{"compound": "Sc₂AsTe", "space_group": "P6₃/mmc", "system": "-3% biaxial strain in the (0001) plane, other dimensions held", "method": "PET-OMat-S (machine-learned potential)", "remark": "without LO-TO splitting", "highest-frequency Γ mode without LO–TO splitting [cm-1]": 268}
{"compound": "HfTi₂GeO₈", "space_group": "Imm2", "system": "on the lattice of HfSn2GeO8", "method": "DD-r2SCANH", "calculated E_g (direct) [eV]": 3.258}